a-MoO<sub>3</sub> surface (4.1 OH nm⁻²) representing the native oxide of molybdenum, tetrakis(dimethylamido)hafnium adsorbed on a full inhibitor layer of acetic acid (bound by AcOH + OH* → C2H3O2* + H2O; 4.1 per nm²), 1.46 nm² of surface per supercell; transition-state theory on HSE06-D3(BJ)//r2SCAN+rVV10 (remark: not checked against measurements; a structure isn't fully relaxed; includes a rearrangement of the surface; one patch of a glass that a learned potential made; the reference layer relaxed to a lower form; with estimated vibrations); molecular desorption activation energy from the local Arrhenius slope at 250 °C: 1.50 eV; base-10 logarithm of the rate constant for desorption of the intact molecule in s⁻¹ at 150 °C: 2.1; base-10 logarithm of the rate constant for desorption of the intact molecule in s⁻¹ at 250 °C: 5.5; base-10 logarithm of the rate constant for desorption of the intact molecule in s⁻¹ at 350 °C: 7.8
elementary step SiF<sub>3</sub>N(CH<sub>3</sub>)<sub>2</sub>* + * → N(CH<sub>3</sub>)<sub>2</sub>* + SiF<sub>3</sub>* on Si-terminated NbSi<sub>2</sub>(10-12); optB88-vdW//rev-vdW-DF2 (remark: not checked against measurements); energy change of the surface reaction, each species adsorbed on its own: -0.64 eV
the gas-phase ligand exchange Al(C2H5)3 + Si2H6 → AlH(C2H5)2 + CH3CH2SiH2SiH3; ωB97X-D3(BJ); Δ‡S at 298 K and 1 bar (singlet PES, referenced to separated reactants): -191.5 J/(mol K); ZPE contribution to ΔH‡ relative to the separated reactants on the singlet surface: 13.3 kJ/mol
dissociative electron attachment to gas-phase MnS<sub>2</sub> yielding MnS⁻ + S; B2GP-PLYP-D3(BJ)//ωB97X-D3(BJ) (remark: not checked against measurements; a ground state's spin is unsure); 0 K thermochemical limit for the reaction: 1.00 eV
SiO<sub>2</sub>/4H-SiC(1-100), C atom (bonded to 1 O at 1.47 Å and 3 Si at 1.87 to 1.90 Å; 1.1 Å into the 4H-SiC from the interface) in a stack; PBEsol ΔSCF on HSE06 geometries (remark: atoms' shifts narrowly missed their lab check; one small model of the interface); C 1s XPS peak shift toward higher binding energy from the average position inside the 4H-SiC: 1.46 eV; initial-state C 1s binding-energy shift, referenced to the average in the 4H-SiC interior: 1.19 eV; final-state (relaxation) component of the C 1s chemical shift referenced to the mean peak position inside the 4H-SiC: 0.27 eV
gaseous GeH2Br, name: bromogermyl radical; binary-encounter-Bethe (BEB) theory on Hartree-Fock orbitals with an ωB97M-V threshold (remark: not checked against measurements); total EI cross section (10 eV): 0.168 Å²; total EI cross section (12 eV): 0.588 Å²; total EI cross section (15 eV): 1.99 Å²; total EI cross section (20 eV): 4.20 Å²; total EI cross section (30 eV): 6.82 Å²; total EI cross section (50 eV): 8.39 Å²
4H-carborundum, diffusion of interstitial Ti, path: the lowest for long-range travel within one plane, charge +2; PBEsol (remark: not checked against measurements); diffusion energy barrier: 3.01 eV; migration volume (positive if pressure raises the barrier): 3.3 Å3
the gas-phase dissociation Ge(GeH3)Cl3⁻ → Ge(GeH3)Cl2 + Cl⁻; ωB97M-V//ωB97X-D3(BJ) (remark: not checked against measurements); dissociation energy (T = 0 K): 1.72 eV
elementary step CHNH(ad) → CH(ad) + NH(ad) on TiSi(210) terminated by Si atoms (axis order b < c < a); harmonic transition-state theory on optB88-vdW//rev-vdW-DF2 (remark: the same calculation in rev-vdW-DF2 missed its lab check on barriers); log₁₀ of the forward rate constant k<sub>f</sub> (s⁻¹) at 200 °C: 4.5; log₁₀ of the forward rate constant k<sub>f</sub> (s⁻¹) at 300 °C: 6.1; log₁₀ of the forward rate constant k<sub>f</sub> (s⁻¹) at 400 °C: 7.2; log10 of the reverse rate constant in s⁻¹ at 300 °C, per site at unit coverages: -2.8
dried amorphous SiO2, with strained, exposed Si and 1.4 free OH per nm², reaction O-H* + AsH3 → O-AsH2* + H2, 1.45 nm² cell, gas at 10 Pa; transition-state theory on rev-vdW-DF2//r2SCAN+rVV10 (remark: this method missed its lab check on sticking probabilities; one patch of a glass that a learned potential made; the slab has a lower form; with estimated vibrations); log10 of the site-normalised net rate (s⁻¹) at 150 °C, parallel reactions not considered: -22.5; log10 of the site-normalised net rate (s⁻¹) at 250 °C, parallel reactions not considered: -17.9; log10 of the site-normalised net rate (s⁻¹) at 350 °C, parallel reactions not considered: -14.8; log10 of the site-normalised net rate (s⁻¹) at 450 °C, parallel reactions not considered: -12.5
β-Si3N4(0001) with 6.0 NH2 and 6.0 NH per nm², reaction N-SiH2(NEt2)* + NH2 → N-SiH(NEt2)* + NH3 (hydrogen abstraction by a radical; following N-H* + SiH2(NEt2)2 → N-SiH2(NEt2)* + HNEt2; the grafted Si is bonded to one NH of the surface), 1.50 nm² cell; transition-state theory on r2SCAN+rVV10 (remark: not checked against measurements); log10 reaction rate (s⁻¹ per free site, from the gas, 1 Torr, 300 °C): 5.1; log10 reaction rate (s⁻¹ per free site, from the gas, 1 Torr, 400 °C): 4.9
amorphous Al<sub>2</sub>O<sub>3</sub> with 7.2×10¹⁴ OH/cm², reaction MoCl5 → MoCl4* + Cl* at a full inhibitor layer of benzenethiol (bound by PhSH + OH* → C6H5S* + H2O; 2.7 per nm²), less one molecule per cell,, 1.11 nm² of surface per supercell; HSE06-D3(BJ)//r2SCAN+rVV10 (remark: not checked against measurements; its electronic state is in doubt; one patch of a glass that a learned potential made; the slab has a lower form); energy of the transition state with respect to the separated reactants: -1.00 eV; ΔE‡ (from the adsorbed state): 0.85 eV; change in transition-state energy on inhibition, inhibited minus uninhibited, most favourable site on each surface: 0.96 eV; E(adsorbed products) − E(separated reactants): -1.38 eV
InGaZnO<sub>4</sub> (amorphous), O atom (bonded to 1 In and 2 Ga at 1.84 to 2.17 Å), pristine, quenched model 8; r2SCAN (remark: such values missed their lab check; a learned potential made the glass); C_Q(¹⁷O): 4.94 MHz; electric field gradient asymmetry parameter: 0.53
MnP-type NiSi (Pnma), Cu on Ni's site; r2SCAN (remark: not checked against measurements); relaxation volume ΔV<sub>rel</sub>: 2.3 Å3; dE_f/dε for biaxial strain in the (001) plane, tension positive: -51 meV/%; ∂E<sub>form</sub>/∂ε for [100] uniaxial loading with free lateral relaxation, tensile strain positive: -5 meV/%
aqueous Si-N bond rupture in the Si(OSiH<sub>3</sub>)(NH<sub>2</sub>)<sub>2</sub>-NHSiH<sub>3</sub> cluster model of Si oxynitride with HF as the etching species, 3 additional explicit waters, etchant concentration 1 mol/L, associative mechanism, alternative to the lowest-energy path located; PBE0-D3(BJ)/SMD//B3LYP-D4 (remark: this method missed its lab check; ωB97M-V's Si-N barriers are far below those from measured etch rates); activation free energy at 25 °C (largest rise from the reactants or any earlier minimum): 71.3 kJ/mol
amorphous oxide of In and Ga in the atomic ratio 1:1, O atom (bonded to 1 In and 2 Ga at 1.85 to 2.09 Å) (the higher in coupling of 2 such), pristine, quenched model 4; r2SCAN with semicore states (remark: such values missed their lab check; a learned potential made the glass); C_Q(¹⁷O): 5.10 MHz
Mo(C6H6)(CO)2 adsorbed on Mo(110) precovered with 11.4 O per nm², 1.75 nm² cell; rev-vdW-DF2 (remark: the layer rearranges into a higher form than its reference, and a lower one may exist; the layer has a lower arrangement that the search missed); shortest bond from adsorbate Mo to surface Mo: 2.60 Å; shortest interfacial C–Mo bond, adsorbate C to surface Mo: 2.03 Å; shortest interfacial O–Mo bond, adsorbate O to surface Mo: 2.16 Å; largest Mo-C bond length inside the adsorbate: 2.42 Å; d<sub>max</sub>(C-C) within the adsorbate: 1.42 Å; largest C-O bond length inside the adsorbate: 1.34 Å
B1 magnesium monoxide, P atom occupying an O lattice site (PO), spin magnetic moments of 2 and 1 μB in charge states +1 and 0, respectively; HSE06 (remark: the carrier changes its orbital on the way; from an extrapolated curve; such barriers missed their lab check, and real ones can be far lower); classical hole-capture energy barrier from the crossing of the configuration-coordinate curves, initial charge 0: 0.36 eV
gaseous RuBr(CO)4, name: bromotetracarbonylruthenium; B2GP-PLYP-D3(BJ)//ωB97X-D3(BJ) (remark: not checked against measurements); IP_vert: 7.90 eV; adiabatic IE: 7.62 eV; VEA: 2.49 eV; EA_adiab: 3.07 eV; vertical detachment energy of the anion: 4.06 eV
the reaction SiCl2N(CH3)2* → N(CH3)2* + SiCl2* on Si-terminated C49-TiSi2(021) (axes a < c < b); r2SCAN+rVV10//rev-vdW-DF2 (remark: not checked against measurements); energy change of the surface reaction, each species adsorbed on its own: -0.49 eV
ZrCl4 adsorbed on Si(100)-(2×1), with one H on each dimer atom, coverage 0.85 per nm², intact; r2SCAN+rVV10; closest bonding distance of adsorbate Zr to surface H: 2.34 Å; largest Zr-Cl bond length change, adsorbed minus free molecule: 0.019 Å
the reaction SiCl3OC(CH3)(CHC(CH3)(O))* → acac* + SiCl3* on Si-terminated PtSi(011) (axes b < a < c), acac: acetylacetonate; harmonic transition-state theory on optB88-vdW//rev-vdW-DF2 (remark: the same calculation in rev-vdW-DF2 missed its lab check on barriers; a lower, chelated state may have been missed; only an estimate, as no saddle converged); log₁₀ of the forward rate constant k<sub>f</sub> (s⁻¹) at 200 °C: -0.6; log₁₀ of the forward rate constant k<sub>f</sub> (s⁻¹) at 300 °C: 1.8; log₁₀ of the forward rate constant k<sub>f</sub> (s⁻¹) at 400 °C: 3.5
amorphous indium gallium zinc oxide with an atomic ratio of In:Ga:Zn = 5:1:3, O atom (of a hydroxyl; neighbours In at 2.21 Å (which has 6 O), In at 2.33 Å (6 O), In at 2.44 Å (5 O); H at 1.005 Å; 1.01 Å from the defect) at interstitial H (charge +1; as a hydroxyl; nearest metals In at 2.5 Å, In at 2.6 Å, In at 2.7 Å, In at 2.7 Å and In at 3.0 Å), 1 eV broadening, energies calibrated against the measured ZnO peak; r2SCAN with half a core hole (remark: such values missed their lab check; a learned potential made the glass); E<sub>onset</sub> (O K-edge, σ = 0.25 Mb): 532.54 eV; spectral centroid E<sub>c</sub> of the oxygen K-edge absorption in the range 528 to 548 eV: 539.35 eV; X-ray absorption peak energy E<sub>p</sub> (O K edge, 1st of 2 peaks): 534.2 eV; energy position of oxygen K-edge XANES peak 2 of 2: 539.5 eV
aqueous species TiCl<sub>6</sub>²⁻, octahedral, spin multiplicity 1; ωB97M-V/SMD//B3LYP-D4 with 12 explicit outer waters; sum of IAO charges on the outer-shell water molecules: -0.23 e